DFT results

single gas-phase pair of neutral Ar and Zr atoms, lowest electronic state found, relative to the separate atoms by scalar-relativistic r²SCAN (remark: not checked against measurements) => E_int at R = 0.25 Å 7844.4 eV, E_int at R = 0.3 Å 5154.3 eV, E_int at R = 0.35 Å 3595.0 eV, E_int at R = 0.4 Å 2546.0 eV, E_int at R = 0.45 Å 1809.0 eV, E_int at R = 0.5 Å 1323.4 eV
Si(OEt)4 adsorbed on amorphous HfO2 with 6.7 OH per nm², coverage 0.84 per nm², intact by r²SCAN+rVV10 (remark: not checked against measurements; one small patch, and a learned potential made the glass; a bond of the surface opens) => adsorption energy (negative if bound) -1.88 eV
elemental silicon [Fd-3m], (111) cleavage through a layer of substitutional Ga on Si sites, 1.95 Ga per nm² or 1 per 4 primitive cells of the plane, neutral cell, cut between atomic planes 2.36 Å apart by PBEsol on rescaled r²SCAN geometries (remark: not checked against measurements; may depend on the slab's thickness; less certain, as the guest may lift the face's reconstruction) => E_seg per Ga atom (bulk → relaxed cleavage surface, negative values weaken cohesion) -0.69 eV, relative change in relaxed cleavage energy compared with the pristine crystal -7.6 %, relaxed cleavage energy (sum over both faces) 2.62 J m⁻²
HfAl₂O₅ with an amorphous structure, reaction Al-O + H2O → Al-OH + H-O of one molecule with one Al-O bond, at one 1.75 Å bond picked as typical, with the attacked Al bonded to 4 O, and the leaving O to 1 Al and 2 Hf at angles of 96° and 126° to the bond by PBE0-D3(BJ) on r²SCAN+rVV10 geometries (remark: barely checked against measurements; a learned potential made the glass; other bonds change too; probably about 0.2 eV too low, to judge by coupled cluster on molecules; the search is unsure in glasses with a metal; the attacked bond doesn't fully break) => reaction barrier measured from the molecule's most stable state beside the bond 0.83 eV
tetragonal (P42/nmc) HfO2 with Y on 3.12% of the cation sites, Sc on 3.12% of the cation sites and compensating vacancies on 1.56% of the O sites, stress-free, one quasi-random Hf30YScO63 cell by DFT-r2SCAN (remark: the same calculation in r2SCAN+rVV10 missed its lab check; the tetragonal cell is distorted, and is tetragonal only on average) => energy difference from the polar Pca2_1 phase, E − E(Pca2_1) 41.1 meV per formula unit
HF-facilitated hydrolytic rupture of the boron–fluorine bond of [B(OH)₃-F]⁻ under aqueous conditions, 3 further explicit waters, etchant at 1 mol/L, dissociative path by ωB97M-V/C-PCM//B3LYP-D4 (remark: this method missed its lab check) => Gibbs free energy of the reactant complex relative to the separated reactants at 25 °C -3.4 kJ/mol, Gibbs energy of the first transition state relative to the separated reactants (B-F breaks and H transfer, 25 °C) 26.6 kJ/mol, Gibbs energy of the first intermediate relative to the separated reactants (with the bond broken and nothing in its place, 25 °C) -9.7 kJ/mol, relative Gibbs energy of TS2 (2 H transfers, 25 °C, separated reactants = 0) 23.8 kJ/mol, second-intermediate free energy ΔG measured from the separate reactants at 25 °C (bond ruptured, nothing bound in its place) -11.8 kJ/mol, TS3 free energy referenced to the free reactants (B-O bond making, 25 °C) 20.2 kJ/mol
aqueous [Ag(NH3)4]⁺, tetrahedral, singlet by ωB97M-V/SMD//B3LYP-D4 with no outer waters => E(HOMO) -9.162 eV, lowest unoccupied MO energy (orbital may be spatially diffuse) 0.694 eV, continuum solvation energy -194.0 kJ/mol, dipole moment about the center of mass 0.06 D
hydroxylated m-ZrO₂(-111) with 4.5 bridging OH/nm², reaction O-H* + Hf(MeCp)2Me2 → O-Hf(MeCp)2Me* + CH4 (Hf(MeCp)2Me2 = dimethylbis(methylcyclopentadienyl)hafnium), 1.33 nm² cell by r²SCAN+rVV10 => Bader charge of the reacting H atom at the transition state 0.48 e, Bader charge of the reacting Hf atom at the transition state 2.25 e, Bader charge of the reacting C atom at the transition state -0.41 e
wz-Al₀.₇₅Sc₀.₂₅N:Mg,Si with 8.33% Mg and 8.33% Si as percentages of all cation sites, stress-free, one quasi-random Al28Sc12Si4Mg4N48 cell by r²SCAN+rVV10 => CN_eff(Al) 3.9, d_mean(Al), bond length 1.897 Å, CN_eff(Si) 3.9, d_mean(Si), bond length 1.778 Å, CN_eff(Sc) 4.0, d_mean(Sc), bond length 2.077 Å
(0001)-oriented β-Si₃N₄ with surface concentrations of 6.0 × 10¹⁴ NH₂/cm² and 6.0 × 10¹⁴ NH/cm², C atom (in C9H17N2Zr; bonded to 3 H and N; one of 4 alike) of the adsorbed product of the step N-H* + ZrCp(NMe2)3 → N-Zr(C5H5)(NMe2)2* + HNMe2, coverage 0.67 per nm² by HSE06 ΔSCF on r²SCAN+rVV10 geometries (remark: its lab check passed, but had no case like this; the product may have lower forms) => C 1s binding energy (referenced to the vacuum level of the adsorbate-free surface, calibrated to one measured line) 289.77 eV
HF₂⁻-induced splitting of GeH₃-SnH₃ (GeSn model cluster) at its Ge–Sn bond under aqueous conditions, 3 further explicit waters, etchant at 1 mol/L, direct path with no adduct by PBE0-D3(BJ)/SMD//B3LYP-D4 (remark: this method missed its lab check; the change with temperature is unreliable) => decadic logarithm of the Eyring–Polanyi rate per bond in s⁻¹ at 80 °C with etchant at 1 mol dm⁻³ -7.8
amorphous Si₂₈B₆P₄O₇₅ (BPSG, 3 B : 2 P : 14 Si), reaction B-O + HF → B-F + H-O of one molecule with one B-O bond, at one 1.35 Å bond picked for a low product, with the attacked B bonded to 3 O, and the leaving O to 1 B and 1 Si at an angle of 134° to the bond by PBE0-D3(BJ) on r²SCAN+rVV10 geometries (remark: the same calculation in r2SCAN+rVV10 missed its lab check on reaction energies; the glass is a bond-switching model; the attacked bond doesn't fully break) => reaction energy relative to the gas-phase molecule and the pristine glass (negative = exothermic) -1.04 eV
single Sc atom on free-standing monolayer 1H-WS₂ with a single W vacancy by r²SCAN+rVV10 (remark: this method missed its lab check) => Eb at the lowest-energy site, relative to the free atom (positive = bound) 10.99 eV, ΔE at the most stable site vs. bulk Sc -6.79 eV, energy relative to an adatom on the pristine sheet at its deepest site -9.12 eV
B-substituted wurtzite Al₀.₆₇Sc₀.₃₃N (12.5% cation-site substitution), stress-free, one quasi-random Al26Sc16B6N48 cell by DFT-r2SCAN (remark: the same calculation in r2SCAN+rVV10 missed its lab check) => thickness-mode electromechanical coupling coefficient kt² 15.4 %
silicon substituting for aluminum at the 180-degree domain wall on (21-30) in wurtzite AlN, an IDB* with a kink every 2½ cells, whose step moves those kinks, charge +1, one defect per 82 Å² of wall by r²SCAN+rVV10 (remark: not checked against measurements; uncorrected for its images' field, which can attract the wall) => barrier to the wall stepping through the defect in the more favourable direction 1.608 eV, activation energy for the domain wall to step through the defect (harder direction) 1.608 eV, overall energy barrier for the domain wall to pass the defect, easier direction 1.608 eV, highest overall energy barrier for domain-wall motion past the defect in the harder direction 1.670 eV
the reaction cyclo[C(CHCH3)CHCH(O)CHCH]* → cyclo[C(CCH3)CHCH(O)CHCH]* + H* on Ru(10-11) by rev-vdW-DF2 => C-H separation at the saddle point for the dissociating bond 1.64 Å, TS imaginary mode frequency with a frozen slab (absolute value) 783 1/cm, transition-state net Bader charge of the adsorbate -1.13 e, ZPE difference between transition state and initial state -0.14 eV
2×1-reconstructed Si₀.₅Ge₀.₅(100) surface, one H per dimer atom, etch step (*Ge)2(*SiH)GeH + HCl(g) → (*Ge)2(*SiH)GeCl + H2(g) (HCl replacing H), 1.22 nm² cell by ωB97M-V//r²SCAN+rVV10 (remark: r2SCAN+rVV10 missed its lab check on barriers; one random arrangement of the alloy) => activation energy from the adsorbed state 1.29 eV, TS energy relative to separated reactants 1.07 eV, reverse activation energy from the adsorbed products 1.75 eV, highest overall barrier between any state and a later state, with the desorption step counted 1.29 eV
O DB with three Hf back bonds near the amorphous HfO₂/monolayer MoS₂ interface, 1.5 Å into the amorphous HfO2 from interface 2 by HISS (remark: one site in one model; the defect moves or rebonds away from this site; the same calculation in HSE06 missed its lab check) => Fermi level at the +1/-1 charge-state crossover, relative to the monolayer MoS₂ VBM 0.66 eV
gaseous Fe(acac), name: (acetylacetonato)iron by r²SCAN-D4//ωB97X-D3(BJ) (remark: not checked against measurements; a ground state's spin is unsure) => vertical ionisation energy (VIE) 6.56 eV, adiabatic IP 6.19 eV, EA_ad 0.72 eV
2H-tungsten(IV) sulfide [P6₃/mmc], interstitial F atom by DD-RSH-CAM (remark: a lower state may be missing; a further charge may be stable; this method missed its lab check) => upper limit of the stable charge-state range 1 e, lowest thermodynamically stable charge state -1 e
theta-tantalum(III) nitride [P-6m2], Co at the Ta position by DFT-r2SCAN (remark: not checked against measurements) => P_min, lowest principal value of the elastic dipole tensor Pij (P > 0 for expansion) -10.0 eV, median of the three elastic dipole tensor eigenvalues (positive when the crystal tends to expand) -3.3 eV, highest principal component of the elastic dipole tensor, P_max (positive for expansion of the host) -3.3 eV
2H-WS2 (P63/mmc) with Cl on 6.25% of the S sites (2.3×10²¹ cm⁻³), bulk layered crystal, periodic array of neutral dopants, at the undoped r2SCAN+rVV10 lattice, no spin-orbit coupling by HSE06 on r²SCAN+rVV10 geometries (remark: not checked against measurements; the sampled k-points may miss some valleys) => EF − EC (undoped host with the same number of electrons in jellium) 0.277 eV
an O vacancy in amorphous In2O3, 180-atom sample no. 6, Fermi level at the conduction band minimum, against ½O2 by DFT-HSE06 (remark: a learned potential made the glass; not checked against measurements) => formation energy E^f[X^q] of the lowest-energy site, q = 0 2.42 eV
amorphous hydrogenated silicon carbonitride (a-SiCN:H) containing 39 at.% hydrogen (Si₃₆N₂₂C₂₈H₅₄ model), reaction Si-CH3 + H2O → Si-OH + CH4 of one molecule with one Si-CH3 bond, at one 1.86 Å bond picked as typical, with the attacked Si bonded to 2 N and 2 C, and the leaving C to 3 H and 1 Si at angles of 110°, 110° and 113° to the bond by transition-state theory on r²SCAN+rVV10 (remark: not checked against measurements; the glass is a bond-switching model; no tunnelling or back reaction) => log10 of the pre-exponential factor in s⁻¹ at 900 °C, including the zero-point contribution 11.7